O_ads on W(110) covered with one monolayer of Fe by the mean of r2SCAN and BEEF-vdW => O adsorption energy at 1/4 ML -3.60 eV, upright O vibration at 1/4 ML 455 cm⁻¹, energy of swapping the top two layers under oxygen 0.17 eV/atom